| Formula | System | Functional | Remark | Zinc 2p core-level binding energy minus its mean value in the film without defects [eV] |
|---|---|---|---|---|
| low-density a-InGaZnO₄ (ρ = 4.75 g/cm³) | Zn atom (neighbours O at 1.83, 1.88 and 1.88 Å; nearest metal Zn at 2.95 Å; 2.43 Å from the defect) at an O vacancy (charge +2; the missing O was bonded to 2 In and 1 Zn; nearest metals Zn at 2.4 Å, Zn at 2.8 Å, In at 2.9 Å, Ga at 3.9 Å and Zn at 4.0 Å) | r2SCAN ΔSCF | not checked against measurements; a learned potential made the glass; includes a lasting rearrangement of the glass; without the cell's charged background, about 0.2 eV higher per unit of positive charge | 0.73 |